* Si3N4, primary knock-on silicon atom, β-Si3N4 structure, bonded to 4 N, 182-atom cell at 0 K: r²SCAN molecular dynamics (remark: not checked against measurements) mean threshold displacement energy for any lasting damage, over 6 random directions 62.8 eV, lowest displacement threshold among 12 trial directions, for any lasting damage 21.6 eV, average Ed for Frenkel-pair formation, not necessarily of the PKA, over 6 random directions 62.8 eV, minimum Ed for Frenkel-pair formation over 12 recoil directions, any atom displaced 21.6 eV